Computed values

Q: What does r²SCAN give for the Sc-Cu-In compound ScCuIn (P-62m, no. 189)?
A: The shear modulus is 52 GPa and the modulus of elasticity is 131 GPa.